Computed values

[r2SCAN meta-GGA] interstitial O near the a-HfO₂/a-In₂O₃ interface, in a-In₂O₃ 1.4 Å from interface 1, nearest neighbours 2 In + 1 O when q = +2, 4 In when q = -2, EF set at the a-In₂O₃ valence-band edge, reference O₂ molecules (remark: one site in one model; not checked against measurements): defect formation energy E_f for q = 0 = 0.66 eV
[r2SCAN+rVV10] fluorinated monoclinic HfO2(-111), with 18.3 F per nm², reaction Hf* + 4 F* + 2 SiCl4(g) → Hf vacancy + HfF2Cl2(g) + 2 SiFCl3(g) at a top Hf atom (originally bonded to 6 F; already out on the surface, 6.3 Å from its lattice site), in a rebuilt form of the surface, 1.31 nm² cell (remark: this method missed its lab check on which materials etch; the surface has many rebuilt forms, and lower ones may exist; the surface is metastable, as it has a lower form): overall reaction energy per atom removed = 1.88 eV